CH3NCHCH on the mixed cobalt/silicon-terminated CoSi (100) surface | optB88-vdW//rev-vdW-DF2 (remark: the same calculation in rev-vdW-DF2 missed its lab check) | formation energy relative to CH4(g), NH3(g) and H2(g): 2.69 eV
V_O near the a-Al2O3/a-SiO2 interface, depth 4.1 Å in a-Al2O3 from interface 2, site with 3 Al bonds, Fermi level at the a-Al2O3 valence-band maximum, referenced to O2 molecules | HSE (remark: one site in one model; includes a wider rearrangement of the stack; not converged with the cell's size; an unsure charge correction; a lower structure may be missing; not checked against measurements) | E_form(q = +2): -2.19 eV
atomic C adsorbed on Rh(111) precovered with 4.0 CO per nm², 1.01 nm² cell | optB88-vdW//rev-vdW-DF2 (remark: the same calculation in rev-vdW-DF2 missed its lab check on clean surfaces) | E_f (vs. CH4(g), H2(g)): 1.63 eV | change in adsorbate binding energy from the clean surface (positive = weakened, negative = strengthened): 0.16 eV
self-trapped hole center in the peroxide configuration (q = +2) in amorphous In-Ga-Zn oxide (2:1:1 cation ratio), in a few-Å radius around an O site at the VB edge (original nearest neighbors Zn 1.92 Å, In 2.06 Å, In 2.13 Å), EF at the CB edge, perfect film as reference | HSE (remark: a learned potential made the glass; not checked against measurements, and a related check on crystals missed; one site in one model) | E_form, charge state +2: 2.86 eV
Ni(acac) adsorbed on Ni/Si-terminated NiSi(111), acac: acetylacetonate | rev-vdW-DF2 (remark: this method missed its lab check) | formation energy taking Ni(s), CH4(g), H2O(g) and H2(g) as the reference states: 2.93 eV
CHCC* on Si-terminated CoSi2(111) precovered with 16.1 Si*/nm², simulation cell of 1.12 nm² in the surface plane | optB88-vdW//rev-vdW-DF2 (remark: the same calculation in rev-vdW-DF2 missed its lab check on clean surfaces) | E_f (vs. CH4(g), H2(g)): 5.71 eV | change in adsorbate binding energy from the clean surface (positive = weakened, negative = strengthened): 0.55 eV
chlorine interstitial in a-InGaZnO4, site where the -1 charge state is a chloride anion, Cl coordinated to one Zn at 2.42 Å and two In at 2.95 and 2.96 Å, EF at the conduction band edge, with respect to 1/2 Cl2 | HSE (remark: a learned potential made the glass; not checked against measurements; one site in one model) | E_form, charge state -1: -0.18 eV
B2 adsorbed on the Mo(110) surface | RPBE//rev-vdW-DF2 (remark: the same calculation in rev-vdW-DF2 missed its lab check) | E_f (vs. BH3(g), H2(g)): -1.81 eV
H_i in a-In-Zn-O (In:Zn = 2:1), mean over sites, Fermi level at the conduction band minimum, against ½H2 | HSE06 (relaxed in HSE06) (remark: a learned potential made the glass; not checked against measurements; some of its traps are shallow in r2SCAN, and may ionise in a larger cell) | E_form, charge state -1: 0.75 eV | formation energy in charge state -1 (hydride configurations only for charge -1): 1.36 eV
C2H5* on Al-terminated RuAl(100) precovered with 9.3 Al*/nm², simulation cell of 1.07 nm² in the surface plane | RPBE//rev-vdW-DF2 (remark: the same calculation in rev-vdW-DF2 missed its lab check on clean surfaces) | E_f (vs. CH4(g), H2(g)): 1.43 eV | change in adsorbate binding energy from the clean surface (positive = weakened, negative = strengthened): 0.17 eV
CH3C(N)N on the mixed aluminum/cobalt-terminated CoAl (110) surface | optB88-vdW//rev-vdW-DF2 (remark: the same calculation in rev-vdW-DF2 missed its lab check) | formation energy relative to CH4(g), NH3(g) and H2(g): 1.62 eV
Ru(C6H6) adsorbed on Ru(10-15) | rev-vdW-DF2 (remark: this method missed its lab check) | formation energy, ΔE_form, using solid Ru, CH4 gas and H2 gas as references: 4.06 eV